First-principles data

LuNbS4 (C2/c) by r2SCAN → atomic volume 21.0 Å³ per atom